K3AuS2 in R-3c was studied in r2SCAN+rVV10, where its energy separation between the two highest valence bands equals 0.00 eV. Within r2SCAN, BaSr2Mg3 in P4/mmm is found to have an absorption cross section per particle volume (C_abs/V) for a small sphere immersed in water, 400 to 700 nm of 32 μm²/μm³ and an absorption cross section per particle volume (C_abs/V) for a small sphere immersed in water, 700 to 1350 nm of 10 μm²/μm³. Within r2SCAN+rVV10, CsYCuBr5 in C2/c is found to have an average Bader volume of Cs of 38.7 Å3, an average Bader volume of Y of 14.8 Å3, an average Bader volume of Cu of 16.3 Å3 and an average Bader volume of Br of 39.9 Å3. Within r2SCAN+rVV10 shifted to the HSE06 gap, PS₄Sb in #20 is found to have a threshold energy for direct absorption of 1 per micrometer of 2.80 eV, a calculated offset of the absorption onset above the band gap of 0.18 eV, a threshold energy for direct absorption of 10 per micrometer of 3.17 eV, an α_dir(589 nm) of 0.00 per μm and an ideal solar conversion efficiency of a 0.5 micron thick PV cell without phonon-assisted absorption of 6.5 %. Within r2SCAN+rVV10, AsSe₂SiZr₂ in #115 is found to have a spectral reflectance R(λ) at 450 nm of 45 %, a spectral reflectance R(λ) at 550 nm of 44 %, a spectral reflectance R(λ) at 633 nm of 43 % and a spectral reflectance R(λ) at 650 nm of 44 %. F₆PbYb in #12 was studied in r2SCAN, where its average Bader volume of Pb equals 18.0 Å3, its average Bader volume of Yb equals 12.6 Å3 and its average Bader volume of F equals 17.9 Å3. BaBiPt₂Sn in #11 was studied in r2SCAN+rVV10, where its closest Pt–Sn contact distance equals 2.69 angstrom, its closest Pt–Bi contact distance equals 2.76 angstrom and its closest Ba–Pt contact distance equals 3.24 angstrom. Within r2SCAN+U, KO₈P₂W in #14 is found to have a valence band edge splitting ΔEv between spin channels of 1.88 eV and a spin splitting between the conduction band edges of 0.45 eV. Ca₃GaN₃ in #176 was studied in r2SCAN, where its electron effective mass mn* (density of states) equals 0.27 mₑ, its effective density of states in the conduction band at 300 K equals 3.6e+18 per cm³, its energy separation between the two lowest conduction bands equals 1.19 eV, its effective mass (holes) equals 1.7 mₑ, its m*_DOS,h equals 5.5 mₑ and its valence-band effective DOS at 300 K equals 3.2e+20 per cm³. Within r2SCAN, Ga₂Ir₂Li₂TiZn in #115 is found to have an absorption cross section per particle volume (C_abs/V) for a small sphere immersed in water, 400 to 700 nm of 11 μm²/μm³ and an absorption cross section per particle volume (C_abs/V) for a small sphere immersed in water, 700 to 1350 nm of 7.5 μm²/μm³. Within r2SCAN, CoRhSi in #63 is found to have a Fermi-level density of states of 0.55 per eV per atom. AlC₃Cl₅NS₂ in #2 was studied in r2SCAN+rVV10, where its E_hull equals 92 meV atom⁻¹, its cohesive energy of the solid equals 4.32 eV/atom and its density equals 2.04 g/cm^3. Within r2SCAN, Ca₂InIr₂Zn₃ in #8 is found to have a Fermi-level density of states of 0.39 per eV per atom. InRh₄Sc₃ in #166 was studied in r2SCAN, where its real part of the dielectric constant at a wavelength of 633 nm equals -3.2 and its imaginary part of the relative permittivity at 633 nm equals 12. UO2(NO3)2·6H2O in Cmc21 was studied in r2SCAN+rVV10, where its energy separation between the two highest valence bands equals 0.00 eV. Within HSE06, Ce2(CN2)NCl in Cmmm is found to have a calculated Eg^dir of 2.16 eV.